Computed values

Task: estimate the dielectric-dependent range-separated hybrid r²SCAN result for N_Te + V_Te (same atomic plane) in a free-standing 2H-MoTe2 ML.
Answer: highest stable charge 1 e and lowest stable charge -1 e

Task: estimate the HSE06 on r²SCAN geometries result for a Zn atom (bonded to 4 O; 3.66 Å from the defect) at interstitial H (charge -1; as H on metal; nearest metals In at 1.7 Å, In at 3.1 Å, In at 3.3 Å, Ga at 3.6 Å and Zn at 3.7 Å) in amorphous In-Ga-Zn oxide (In:Ga:Zn = 3:1:2) (remark: such values missed their lab check; a learned potential made the glass; usually not the lowest form at this charge).
Answer: quadrupole coupling C_Q of ⁶⁷Zn 28.1 MHz